* Ru(0001) (clean surface), (1-ethyl-1,4-cyclohexadiene)(ethylbenzene)ruthenium adsorbed on a full inhibitor layer of butanethiol (bound by BuSH → C4H9S* + ½ H2; 5.7 per nm²), less one molecule per cell,, 1.57 nm² cell: optB88-vdW//r2SCAN+rVV10 (remark: not checked against measurements) E$_{ads}$ of the molecule (negative = bound) -1.06 eV
* CH$_{3}$C(CH$_{3}$)N(a) → CH$_{3}$C(CH$_{2}$)N(a) + H(a) on NiAl(110)-Al/Ni: rev-vdW-DF2 (remark: not checked against measurements) surface reaction energy ΔE, each adsorbate in its own cell 0.33 eV
* gas-phase reaction SnMe3(OH) → SnMe3 + OH: a collision-limit estimate on PBE0-D3(BJ) (remark: not checked against measurements) log10(k∞,max/s⁻¹) at 200 °C -25.2, log10(k∞,max/s⁻¹) at 300 °C -17.8, log10(k∞,max/s⁻¹) at 400 °C -12.6
* gaseous MoCp2Cl, name: chlorobis(cyclopentadienyl)molybdenum: ωB97M-V//ωB97X-D3(BJ) (remark: not checked against measurements; spin-contaminated) vertical IP 6.38 eV
* zircon-type HfSiO$_{4}$, N substituting for O next to N substituting for O, charge 0, atom: N with 1 N at 1.53 Å, 1 Si at 1.73 Å and 2 Hf at 2.23 to 2.24 Å, part of the defect: r2SCAN ground-state Bader charge of N -1.34 e
* perovskite-type SrHfO$_{3}$, (001) film at -3% biaxial strain, space group I4/mcm: DD-PBE0 on r2SCAN+rVV10 geometries (remark: not checked against measurements) calculated VBM–CBM gap 6.28 eV
* cyclo[CH(CH2CH3)CH2CH2CH2CH2CH2] adsorbed on Mo(111): RPBE//rev-vdW-DF2 (remark: the same calculation in rev-vdW-DF2 missed its lab check) adsorption energy E$_{ads}$ (negative = bound) 0.35 eV, energy of formation from CH$_{4}$(g) and H$_{2}$(g) 6.65 eV
* Ta(NH)I* dissociation into TaI* + NH* on the nitrogen-terminated (10-11) surface of ε-TaN: rev-vdW-DF2 (remark: the saddle has no imaginary mode on a rigid slab) d$_{TS}$(Ta-N), breaking bond 3.21 Å, net adsorbate charge at the transition state from Bader analysis -0.35 e, ΔE$_{ZPE}$‡ for the forward reaction -0.02 eV